DFT results

Al2PAs (space group P-4m2), +2% biaxial strain in the (001) plane; GGA-PBEsol; length of lattice vector a 4.019 Å; length of lattice vector c 5.453 Å; mass per unit volume 3.013 g/cm³; average nearest-neighbour interatomic distance 2.415 Å; minimum first-shell coordination distance d_min of As 2.457 Å; longest As bond length in the first coordination shell 2.457 Å
cubic LiAl (space group Fd3̄m), in the unit cell of LiZn; GGA-PBE; theoretical band gap 0.0 eV; vs measured: unstrained LiAl (NaTl type, Fd-3m): band gap 0 eV (metallic, no gap)